First-principles data

1. YSc2AlN4 (I4/mmm): r2SCAN0 computed band gap 2.43 eV
2. tetragonal Fe2PCl (P4mm): GGA-PBE (remark: doubtful: it includes the strain energy of another functional's geometry) E_form -0.05 eV atom⁻¹
3. tetragonal Al3InN4 (I4/mmm), keeping the Sc3InN4 lattice: LDA (remark: doubtful) average electron effective mass 0.28 m_0
4. CoNiGeSi (Pmn21), -3.6% biaxial strain in the (001) plane: GGA-PBE unit-cell edge length a 3.131 Å, lattice constant b 5.131 Å, c 6.103 Å, mass per unit volume 7.396 g/cm^3, average nearest-neighbor distance ⟨d_NN⟩ 2.282 Å, shortest Co nearest-neighbour distance 2.304 Å
5. hexagonal PdSe2 (palladium diselenide) (P6_3/mmc): PET-OMat-S (machine-learned potential) (remark: doubtful: it includes the strain energy of another functional's geometry) E_form -0.02 eV atom⁻¹
6. orthorhombic GaAlN2 (Pmn2_1), uniaxial strain ∥ [100]: +2.4%, transverse dimensions constant: HSE06@PBE computed band gap 3.89 eV
7. orthorhombic AuPb4 (Ccce), [100]–[001] shear strain: +5.4%: GGA-PBEsol (remark: doubtful) elastic strain energy 3.397 meV per atom
8. HfSSe, two-dimensional (2D) nanosheet: GGA-PBE ionisation energy 5.81 eV
9. hexagonal WSnSe4 (P-6m2), (0001)-plane biaxial strain: +2.4%, cell clamped out of plane: LAK electronic DOS in a window of about ±0.2 eV centered on the Fermi energy 0.140 states/eV per atom
10. orthorhombic W2MoO9 (Cmmm): MACE-MPA-0 (machine-learned potential) (remark: without LO-TO splitting) highest Γ-point phonon frequency 926 cm⁻¹
11. tetragonal BaSrHf2O6 (P4/mmm): LDA+U computed smallest direct gap 3.782 eV
12. wurtzite cadmium oxide (P6_3mc), -2% biaxial strain parallel to (11-20): GGA-PBEsol strain component in the direction normal to (11-20) 2.861 %